Calculated properties

Calculations on the reaction Si-CH3 + HBr → Si-Br + CH4 of one molecule with one Si-CH3 bond in porous organosilicate glass (SiCOH) with two methyl groups to three Si (modelled as Si27C18O45H54) (at one 1.84 Å bond picked for a low transition state, with the attacked Si bonded to 3 O and 1 C, and the leaving C to 3 H and 1 Si at angles of 111°, 111° and 111° to the bond) with r²SCAN+rVV10 (remark: barely checked against measurements; the glass is a bond-switching model; probably about 0.2 eV too low, to judge by coupled cluster on molecules) yield a transition-state energy relative to the gas-phase molecule and pristine glass of 1.28 eV and an energy barrier relative to the most stable pre-reaction complex at the bond of 1.68 eV.

With PBE0-D3(BJ) on r²SCAN+rVV10 geometries, we obtain for the reaction Ge-Ge + HF → Ge-F + H-Ge of one molecule with one Ge-Ge bond in GeSe (amorphous) (at one representative 2.55 Å bond, attacked Ge coordinated to 2 Se and 2 Ge, leaving Ge coordinated to 3 Se and 1 Ge at 105°, 115° and 132° to that bond) (remark: barely checked against measurements; a learned potential made the glass; probably about 0.2 eV too low, to judge by coupled cluster on molecules) a transition-state energy relative to the gas-phase molecule and pristine glass of 1.49 eV and an energy barrier relative to the most stable pre-reaction complex at the bond of 1.12 eV.